SnGeSi2 (I-42d) / r2SCAN+rVV10 / B_0 75 GPa
Mg8Ga11Sn8As27(100) (I-4, no. 82) / r2SCAN / VBM depth below vacuum 5.05 eV
Y4RhSe3 (I-43m, no. 217) / r2SCAN / B_0 68 GPa
Sr5Sc12TeSe24 (P1) / HSEsol / theoretical bandgap energy 1.58 eV
NaLiTi7C6N2 (P3m1, no. 156), nonmagnetic calculation / r2SCAN / V/N 11.2 Å^3/atom
Sm2BiSb (P63mc, no. 186), nonmagnetic calculation / r2SCAN / ΔH_f -1.24 eV per atom
Pd2Hg2Al (Cmmm, no. 65) / r2SCAN / V/N 17.5 Å^3/atom
Mg2GaO2(BO3) (Pbam, no. 55) / r2SCAN / magnetic moment per atom 0.00 μB per atom
Zr4Pt4In3Te (P-43m, no. 215) / r2SCAN / V/N 21.8 Å^3/atom
In2N2HCl (P-3m1, no. 164) / HSE06+D3 / magnetic moment per atom 0.00 μB per atom
ZnGe2Se3 (Pmmn, no. 59) / r2SCAN / crystal density 4.99 g/cm³ / decomposition energy ΔE_d (compound minus competing phases) 69 meV/atom / cohesive energy of the solid 3.17 eV per atom
AgCuSiSe3(010) (Cc, no. 9), slab: large / the study of adsorption in HSE06+D4 (starting from r2SCAN's structures) / adsorption energy E_ads of CO calculated using HSE06 with the D4 dispersion correction -0.57 eV